| Formula | Symmetry | System | Theory | Result |
|---|---|---|---|---|
| MoPd3 | Pm-3m | - | PBEsol | density 11.70 g/cm^3; mean NN distance 2.752 Å; unit-cell parameter a 3.891 Å; average nearest-neighbor distance at the 12-coordinate Mo site 2.752 Å |
| Ir2PtAl3 | P4/mmm | - | r2SCAN | density 13.24 g/cm^3; mean NN distance 2.608 Å; unit-cell parameter a 2.909 Å; lattice constant c 9.788 Å; average nearest-neighbor distance at the 8-coordinate Ir site 2.595 Å |
| Pd3PtCu4 intermetallic | P4/mmm | ordered P4/mmm structure with 50% unlike-atom pairs | r2SCAN | density 12.03 g/cm^3; mean NN distance 2.582 Å |
| titanium platinum oxide TiPtO4 | Immm | - | PBEsol | density 7.997 g/cm^3; mean NN distance 1.952 Å; unit-cell parameter a 6.466 Å; unit cell dimension b 6.469 Å; lattice constant c 12.19 Å |
| Co4STe3 | P4mm | - | r²SCAN+rVV10 | density 6.988 g/cm^3; mean NN distance 2.343 Å; unit-cell parameter a 3.655 Å; lattice constant c 11.57 Å; average first-shell bond length around the Co site 2.444 Å |
| RhGa2 intermetallic | Fm-3m | - | r2SCAN | density 8.047 g/cm^3; mean NN distance 2.532 Å; unit-cell parameter a 5.849 Å; average nearest-neighbor distance at the 4-coordinate Ga site 2.532 Å |
| Ta15Co intermetallic | Cmmm | - | PBEsol | density 16.76 g/cm^3; mean NN distance 2.781 Å; unit-cell parameter a 6.507 Å; unit cell dimension b 9.235 Å; lattice constant c 9.147 Å; average nearest-neighbor distance at the 8-coordinate Ta site 2.818 Å |
| RbLi2CrO4 | I-42m | spins alternating (110) planes | PBEsol | density 3.440 g/cm^3; mean NN distance 1.927 Å |
| magnesium zinc sulfide MgZnS2 | P1 | P1 atomic arrangement | HSE06 | density 3.003 g/cm^3; mean NN distance 2.375 Å; unit-cell parameter a 6.786 Å; unit cell dimension b 7.833 Å; lattice constant c 7.834 Å |
| sodium scandium tin oxide NaScSn2O6 | P4/mmm | - | r2SCAN | density 5.295 g/cm^3; mean NN distance 2.145 Å; unit-cell parameter a 3.959 Å; lattice constant c 8.031 Å; average nearest-neighbor distance at the 12-coordinate Sc site 2.653 Å |
| B20 GeRu | - | uniaxial strain ε = +0.75% along [001] | r2SCAN | density 10.05 g/cm^3; mean NN distance 2.452 Å; distance from ruthenium to the closest atom in its first coordination shell 2.452 Å; longest Ru–neighbour distance in the first coordination sphere 2.979 Å; mean strain normal to the load axis -0.273 % |
| Zr3Ir | Pm-3n | - | r2SCAN | density 9.801 g/cm^3; mean NN distance 2.782 Å; unit-cell parameter a 5.405 Å; average nearest-neighbor distance at the 14-coordinate Zr site 3.140 Å |
| palladium platinum nickel silicide Pd2PtNiSi4 | Amm2 | - | r2SCAN | density 8.825 g/cm^3; mean NN distance 2.401 Å; unit-cell parameter a 3.393 Å; unit cell dimension b 6.549 Å; lattice constant c 9.804 Å; average nearest-neighbor distance at the 11-coordinate Pd site 2.697 Å |
| Co5Cu3 intermetallic | Pmm2 | - | PBEsol | density 9.368 g/cm^3; mean NN distance 2.429 Å; unit-cell parameter a 2.444 Å; unit cell dimension b 8.085 Å; lattice constant c 4.354 Å; average nearest-neighbor distance at the 12-coordinate Cu site 2.487 Å |
| Hf2Pt3Ru3 | Pmmm | - | r2SCAN | density 16.72 g/cm^3; mean NN distance 2.775 Å; unit-cell parameter a 3.932 Å; unit cell dimension b 3.932 Å; lattice constant c 8.002 Å; average nearest-neighbor distance at the 12-coordinate Ru site 2.790 Å |
| Rn | Im-3m | - | HSE06+D3 | density 4.806 g/cm^3; mean NN distance 4.636 Å; unit-cell parameter a 5.353 Å; minimum pair distance r_min around Rn sites 4.636 Å |